Simulation summary

1. Zn₂Ag₂Ca (I4/mmm, No. 139), neutral Zn vacancy defect, 25-atom supercell, referenced to the pure elements: optB86b-vdW (remark: doubtful: it includes the strain energy of another functional's geometry) formation energy 0.84 eV
2. NiSc₇I₁₂ (R3̄, No. 148), neutral I on the Sc site (6-fold site), 40-atom supercell, referenced to the pure elements: SevenNet-l3i5 (machine-learned potential) formation energy 1.13 eV
3. CaAg5In (I-4m2), neutral Ca vacancy, 28-atom cell, from the pure elements: PBEsol formation energy 2.46 eV
4. Ni₉CoZr₂ (P4/mmm, No. 123), neutral Co vacancy defect, 48-atom supercell, referenced to the pure elements: PET-OMat-S (machine-learned potential) formation energy 0.88 eV
5. Ti₅ScN₆ (C2/m, No. 12), neutral N vacancy defect (site 2 of 2), 36-atom supercell, referenced to the pure elements: LDA (remark: doubtful: it includes the strain energy of another functional's geometry) formation energy 3.59 eV
6. In₂ScYN₄ (Cmmm, No. 65), neutral O interstitial defect, 32-atom supercell, referenced to the pure elements: LDA (remark: doubtful: it includes the strain energy of another functional's geometry) formation energy -0.65 eV
7. Li3H3N2 (Pm), neutral N interstitial, 32-atom cell, from the pure elements: PBEsol formation energy 1.78 eV
8. Al₃MnV₁₂ (Pmmm, No. 47), neutral vanadium vacancy defect (site 1 of 5), 32-atom supercell, referenced to the pure elements: PET-OMAD-S (machine-learned potential) formation energy 2.83 eV
9. InGa3Al4As8 (Pm), neutral In vacancy, 64-atom cell, from the pure elements: r2SCAN (remark: doubtful) formation energy 3.49 eV
10. GaIn₅P₃As₃ (Pm, No. 6), neutral Ga on the In site (site 5 of 5), 24-atom supercell, referenced to the pure elements: r2SCAN formation energy 0.05 eV
11. MgCaGe (P31m, No. 157), neutral Mg vacancy defect, 27-atom supercell, referenced to the pure elements: LDA (remark: doubtful: it includes the strain energy of another functional's geometry) formation energy 1.77 eV
12. Mo₂FeKO₈ (P3̄m1, No. 164), neutral O vacancy defect (1-fold site), 36-atom supercell, referenced to the pure elements: vdW-DF2 (remark: doubtful: it includes the strain energy of another functional's geometry) formation energy 4.06 eV
13. Y4Rh3Pt (P4/mmm), neutral Rh vacancy (site 2 of 3), 32-atom cell, from the pure elements: PET-MAD-S 1.6 (machine-learned potential) formation energy 1.48 eV
14. AlHg₂KS₄ (I222, No. 23), neutral native K interstitial, 32-atom supercell, referenced to the pure elements: HSE06 (remark: doubtful: it includes the strain energy of another functional's geometry) formation energy 0.03 eV
15. In7AlP4As4 (Pm), neutral Al-on-P antisite (site 3 of 4), 32-atom cell, from the pure elements: r2SCAN-L (remark: doubtful: it includes the strain energy of another functional's geometry) formation energy 2.26 eV
16. Pt₆Ca₂Si₃ (P31m, No. 157), neutral Ca vacancy defect, 33-atom supercell, referenced to the pure elements: r2SCAN formation energy 3.96 eV